Simulation summary

| Formula | Symmetry | System | Method | Remark | Result |
|---|---|---|---|---|---|
| CH3N(CH2)NH2* → CH3N(CH)NH2* + H* on W(110) | - | - | RPBE//rev-vdW-DF2 | not checked against measurements | reaction energy (each species adsorbed separately) -0.71 eV |
| aqueous [ZrCl(OH)2(H2O)3]⁺ ion | - | distorted octahedral, S = 0 | B3LYP-D4/C-PCM with no outer waters | - | highest harmonic wavenumber 3849 cm-1 |
| ZrO2 (polar orthorhombic Pca2₁) doped with Zn on 9.38% of the cation sublattice and charge-balanced by vacancies on 4.69% of O sites | - | relaxed lattice parameters and positions (zero stress), one Zr29Zn3O61 SQS, no configurational averaging | r²SCAN+rVV10 | - | mean static permittivity (at fixed strain) 24.3; static permittivity along the long axis a (at fixed strain) 21.5; static permittivity along b (at fixed strain) 24.5; static permittivity along the polar axis c (at fixed strain) 26.8 |
| amorphous In-Zn-O with In:Zn = 2:1 | - | In atom (bonded to 5 O; to 6 O without the defect; 3.90 Å from the defect) at interstitial H (charge -1; as a hydroxyl; nearest metals In at 2.6 Å, Zn at 2.7 Å, In at 2.7 Å, In at 2.7 Å and Zn at 2.8 Å) | HSE06 on r²SCAN geometries | such values missed their lab check, which had only other elements; a learned potential made the glass; it may ionize in a larger cell; metals trap two of the electrons, and in HSE06 such forms are almost never as stable as charge +1; the sign means little, as η is near 1 | quadrupole coupling C_Q of ¹¹⁵In 224 MHz |
| clean Mo(110) | - | MoOF4 adsorbed on a full inhibitor layer of butanethiol (bound by BuSH → C4H9S* + ½ H2; 5.9 per nm²), less one molecule per cell,, simulation cell cross-section 1.54 nm² | transition-state theory on r²SCAN+rVV10 | not checked against measurements; it binds more strongly between the inhibitors; the adsorbed precursor is ionized, so this holds only at about one per cell; with estimated vibrations | Arrhenius activation energy of molecular desorption (400 °C) 1.54 eV; log10 of the prefactor of molecular desorption in s⁻¹ (400 °C) 15.9; log10 of the rate constant of molecular desorption in s⁻¹ (250 °C) 1.1; log10 of the rate constant of molecular desorption in s⁻¹ (400 °C) 4.4; log10 of the rate constant of molecular desorption in s⁻¹ (550 °C) 6.5 |
| the reaction SiHCl* → SiCl* + H* on Cu(111) | - | - | optB88-vdW//rev-vdW-DF2 | not checked against measurements | reaction energy (each species adsorbed separately) -0.05 eV |
| free-standing (111) slab of nonpolar orthorhombic (Pbcn) ZrO2 with 5 cation layers | - | indices based on a 5.0 × 5.6 × 5.2 Å unit cell, F substituted for 2 O per 48 Å² on each face, 2 F per O removed | one-shot HSE06 on r²SCAN+rVV10 orbitals and geometries | not checked against measurements; the Pbcn crystal isn't quite a minimum; the k-mesh can miss a band edge | electron affinity (from the bulk band edge, mean of both faces) 3.40 eV |
| V_O filled by one H in amorphous In-Zn-O, In:Zn = 1:3 | - | net charge -1, bond lengths: H-Zn 1.59/1.68 Å, H-In 2.40 Å, closest H-O contact: 2.49 Å | r²SCAN | a learned potential made the glass; this method's wavenumbers just missed their lab check | highest harmonic wavenumber of H 1955 cm-1; Bader charge of H -0.48 e |
| zinc blende InSb | F-43m, #216 | La_In defect | r²SCAN+rVV10 with HSE06 band edges | this method missed its lab check | only stable charge 0.00 e |
| interstitial P in the subsurface of Si-terminated C54-TiSi2(111) | - | axes a < b < c, 1.5 P atoms/nm², most stable site 2.15 to 4.3 Å deep | BEEF-vdW on rescaled rev-vdW-DF2 geometries | the same calculation in rev-vdW-DF2 missed its lab check on pure metals; the clean surface is partly reconstructed; metastable, as a structure with a displaced host atom lies over 1 eV lower | absorption energy (P taken from gaseous PH3 minus 3/2 H2, negative if exothermic) 2.62 eV; energy relative to P on the surface 3.40 eV |
| the reaction cyclo[C(CC)CHCHCHCHCH]* + O* → cyclo[C(CC)CCHCHCHCH]* + OH* on Ru(10-15) | - | - | optB88-vdW//rev-vdW-DF2 | not checked against measurements | reaction energy (each species adsorbed separately) 0.43 eV |
| In-Ga-Zn oxide (amorphous, 5:1:3 metal atomic ratio) | - | In atom (bonded to 6 O at 2.17 to 2.34 Å), melt-quench model no. 4, without defects | r²SCAN with semicore states | such values missed their lab check, which had only other elements; a learned potential made the glass | quadrupole coupling C_Q of ¹¹⁵In -114 MHz |
| rutile-phase TiO2 containing 2 Al in place of Ti and 1 vacant O site per 16 formula units | - | fully strained (110) epilayer on IrO2, lowest-energy configuration sampled, SG Cm | r²SCAN+rVV10 | not checked against measurements; the rutile cell can't hold a distortion that may lower it; for one orientation of the dopants | strain energy relative to the stress-free cell 149.4 meV per formula unit; mean in-plane stress (positive if tensile) 9.3 GPa; strain imposed on the film's plane through the basal lattice constant (positive if tensile) -2.07 %; strain imposed on the film's plane through lattice constant c (positive if tensile) 7.48 % |
| gas-phase reaction ScCl2(OiPr) → ScCl2 + OiPr | - | - | a collision-limit estimate on ωB97M(2)//PBE0-D3(BJ) | not checked against measurements | log10 of an upper bound on the high-pressure rate constant in s⁻¹ (200 °C) -37.0; log10 of an upper bound on the high-pressure rate constant in s⁻¹ (300 °C) -27.3; log10 of an upper bound on the high-pressure rate constant in s⁻¹ (400 °C) -20.5 |
| ionizing electron–Mo(CO)5(OH2) collision in the gas phase that yields the Mo(CO)4(OH2) cation, a neutral CO fragment and 2 free electrons | - | - | PBE0-D3(BJ)//ωB97X-D3(BJ) | not checked against measurements | thermochemical threshold energy at 0 K 9.03 eV |
| rutile-phase TiO2 containing 2 Y in place of Ti and 1 vacant O site per 8 formula units | - | energetically preferred among the configurations studied, mechanically free, space group No. 44 (Imm2) | r²SCAN+rVV10 | not checked against measurements | effective coordination number of Y 5.9; largest displacement of Y from its ideal site 0.16 Å; largest displacement of O from its ideal site 0.26 Å |